Computed values

Task: estimate the HSE06 result for Gd2Ti2O7 [Cmc21].
Answer: calculated min. direct gap 5.03 eV
Experimentally, Gd2Ti2O7 (cubic pyrochlore, Fd-3m) has a band gap of 3.5 eV.

Q: What does r2SCAN give for lead metagermanate (PbGeO₃) [R-3]?
A: The mh (∥ ab) is 4.3 mₑ and the hole effective mass along the c axis is 1.6 mₑ.

Q: What does r2SCAN shifted to the HSE06 gap give for Zn₂SeS [R3m]?
A: The calculated absorption threshold measured from the band-gap energy is 0.07 eV, the photon energy at which the direct absorption coefficient reaches 10 μm⁻¹ is 4.10 eV, the direct absorption coefficient at 589 nm is 0.00 per μm and the η_max of an ideal 0.5 μm thick solar cell (direct transitions only) is 8.6 %.

Q: What does r2SCAN give for La₂Rh₃ZnSb₄ [P-4m2]?
A: The resistivity × MFP, worst axis is 35.5 ×10⁻¹⁶ Ω m².

Q: What does r2SCAN give for Ag₂MgHgCl₆ [R3]?
A: The energy separation between the two highest valence bands is 0.00 eV.

Q: What does r2SCAN+rVV10 give for Cs₃Tl₂Te₄ [C2/c]?
A: The Tl-6s N(EF) per eV per Tl atom is 0.33, the Tl-6p N(EF) per eV per Tl atom is 0.078, the Te-5s N(EF) per eV per Te atom is 0.017 and the Te-5p N(EF) per eV per Te atom is 0.47.

Task: estimate the r2SCAN+U result for Ca₆Co₅O₁₅ [C2].
Answer: cell volume per atom 11.3 Å3/atom

Task: estimate the r2SCAN result for Tl2CuMnS4 [Fddd].
Answer: absolute value of eQV_zz/h at the sulfur nucleus 8.78 MHz and highest S NQR frequency 5.03 MHz